Simulation summary

When an In atom (neighbours O at 2.04, 2.10, 2.23, 2.29, 2.33 and 2.63 Å; nearest metal Ga at 2.92 Å; 3.8 Å from the defect) at an O vacancy (charge +2; the missing O was bonded to 1 In, 1 Ga and 1 Zn; nearest metals Ga at 1.7 Å, Zn at 2.4 Å, In at 2.9 Å, Zn at 3.1 Å and In at 3.6 Å) in amorphous InGaZnO4 (cooled at 270 K/ps) is calculated with r2SCAN meta-GGA (remark: not checked against measurements; a learned potential made the glass; the structure isn't a minimum in HSE06; without the cell's charged background, about 0.2 eV higher per unit of positive charge; with the core hole its sign may differ), the initial-state chemical shift of the In 1s binding energy from its mean in the defect-free film is 0.45 eV and the initial-state In 1s core-level binding energy shift relative to the same atom in the defect-free structure is 0.81 eV.
We ran r²SCAN+rVV10 on the band of the symmetric Hf-N stretch of N bonded to two C and Hf (mixed with the rock of CH3 bonded to C; skeletal bend at N bonded to two C and Hf; one mode per cell) at the reacting site after the step Hf(NEtMe)4 → Hf(NEtMe)3* + NEtMe* on bare α-quartz SiO2(0001), closed by siloxane bridges (cell area 1.4 nm²) (remark: not checked against measurements; the product may have lower forms) and found that its infrared intensity I⊥ (per cell, field perpendicular to the surface plane) is 5.6 km/mol.